At the DFT (PBEsol) level, rhombohedral Sn2CoFe4 (space group R-3m) shows a density of 9.189 g/cm3, an average nearest-neighbor distance of 2.480 Å, a lattice parameter along the a axis of 4.159 Å, a unit cell dimension c of 18.81 Å and a ⟨d⟩ from the Sn site to its 14 NNs of 2.812 Å.

At the HSEsol level, Sr2ZnSb2 (space group Cmc21) shows a calculated VBM–CBM gap of 0.9 eV.

At the MS-PBEl level, cubic WNaF6 (space group Fm-3m) (remark: doubtful: it includes the strain energy of another functional's geometry) shows a heat of formation of -2.5 eV atom⁻¹. In experiments on WNaF6 (phase not stated), the formation enthalpy is -2211 kJ/mol (single crystal).

At the PET-OMat-S (machine-learned potential) level, tetragonal Pd5CoSi3 (space group I-4m2) shows a c44 of 41.96 GPa, a Hill-averaged Poisson ratio of 0.356, a polycrystalline longitudinal elastic wave velocity vl of 5.192 km/s, a S-wave velocity of the polycrystalline material of 2.453 km/s and a θD^el of 332.8 K.

According to PET-MAD-S 1.6 (machine-learned potential), orthorhombic HgCu2GeSe3Te (space group Ama2) has a bulk modulus of 56 GPa.

According to DFT (PBEsol), V8Ga4BC3 (space group R3m) (+1.6% biaxial strain in the (0001) plane) has a V/N of 12 Å³/atom.

According to TPSS, cubic Hg3BeS4 (space group P-43m) has a CBM effective mass of 0.09 m_0.

According to HSE06+D3, tetragonal CCl4 (space group I-42m) has a photon energy at which the absorption coefficient reaches 10 μm⁻¹ of 7.425 eV, a R at 589 nm of 5.573 %, an index of refraction n for 589 nm light of 1.618, a 589 nm extinction coefficient of 0.000, an index of refraction n for 193 nm light of 1.881 and a 193 nm extinction coefficient of 0.015.

At the HSE06 hybrid DFT level, PtZrSe3Te (space group Pm) (+1.5% uniaxial strain along [001], other dimensions held) (remark: doubtful) shows a calculated minimum direct band gap of 0.362 eV.

According to HSE06 hybrid DFT, rhombohedral Zn4CdS2Se3 (space group R3m) (+2.4% equibiaxial strain in (0001)) has a calculated VBM–CBM gap of 2.2 eV.

According to r2SCAN meta-GGA, tetragonal PbCoZrLi (space group P4/nmm) has a density of 8.947 g/cm3 and an average nearest-neighbor distance of 2.682 Å.

According to DFT (PBEsol), monoclinic SrBaSb2O6 (space group Cm) has a median energy of optical excitations of 5.394 eV.

At the rev-vdW-DF2 level, trigonal TeAsI (space group P3m1) shows a CBM effective mass of 0.57 m_0.

According to PET-OMat-S (machine-learned potential), trigonal VTiZrN3 (space group P3m1) has a V/N of 10 Å³/atom.

According to r2SCAN-L, orthorhombic GaPu (space group Cmmm) has a net magnetization of 2.7 μ_B/atom.

According to PET-OMat-S (machine-learned potential), orthorhombic HfTi3C4 (space group Cmmm) (-1% equibiaxial strain in (001)) has a strain energy Es of 3.368 meV/atom and a mean biaxial stress (tension positive) of -5.070 GPa.

At the PET-MAD-S 1.6 (machine-learned potential) level, MgGaScSe2STe (space group P1) shows a V/N of 28 Å³/atom.

At the r2SCAN meta-GGA level, trigonal Ta2SrPb3S9 (space group P-3m1) shows a CBM effective mass of 0.33 m_0.

According to r2SCAN meta-GGA, AlGeSb (space group P-3m1) has a density of 4.409 g/cm3, an average nearest-neighbor distance of 2.601 Å, a lattice parameter along the a axis of 4.266 Å, a unit cell dimension c of 10.58 Å and a ⟨d⟩ from the Al site to its 4 NNs of 2.635 Å.

According to WC, 2H-SiC (space group P63mc) (started as wurtzite) has a relative energy E_rel (reference: P63mc structure) of 4.53 meV/atom.

According to HISS+SOC, monoclinic Cd2UO5 (space group C2/c) (+2% equibiaxial strain in (001)) (remark: doubtful) has a CBM effective mass of 8.16 m_0.

According to LAK, Y5N3O3 (space group Pmm2) (remark: doubtful: it includes the strain energy of another functional's geometry) has a heat of formation of -2.4 eV atom⁻¹.

At the r2SCAN meta-GGA level, tetragonal In2B3N5 (space group I-4m2) (at 2 gigapascals) shows a CBM effective mass of 0.23 m_0.

According to PET-OMat-S (machine-learned potential), Mn7Pd9 (space group I4/mmm) (at 12 GPa) (remark: not the ground state) has a V/N of 14 Å³/atom.

According to MACE-MPA-0 (machine-learned potential), orthorhombic Ga3In2P5 (space group Imm2) (-1.6% equibiaxial strain in (100)) has a V/N of 23 Å³/atom.

At the r2SCAN+SOC level, Mo3Se2S2Te2 (space group Cm) (at 3 GPa) (remark: doubtful) shows a CBM effective mass of 0.61 m_0.

According to r2SCAN meta-GGA, monoclinic Sn5S2Se2Te (space group C2/m) has a density of 5.703 g/cm3, an average nearest-neighbor distance of 2.814 Å, a lattice parameter along the a axis of 13.43 Å, a b-axis lattice constant of 6.045 Å, a unit cell dimension c of 9.474 Å and a β (conventional cell) of 134.4 deg.

At the PET-OMat-S (machine-learned potential) level, Pt2Si (space group I4/mmm) (+3.6% biaxial strain in the (100) plane) shows a strain energy Es of 22.01 meV/atom and a mean biaxial stress (tension positive) of 5.910 GPa.

According to rSCAN, cubic AlIrZrCa (space group F-43m) (remark: doubtful) has a CBM effective mass of 0.30 m_0.

According to r2SCAN meta-GGA, orthorhombic Ti3HfGe4 (space group Pmmm) has a heat of formation of -0.5 eV atom⁻¹.

According to r2SCAN meta-GGA, orthorhombic GaAlMn2Ge2 (space group Imma) (treated as non-magnetic) has a DOS near EF (about ±0.4 eV) of 0.799 states/eV per atom.

According to DFT-LDA, monoclinic Al3Ga5As8 (space group Cm) has a V/N of 22 Å³/atom.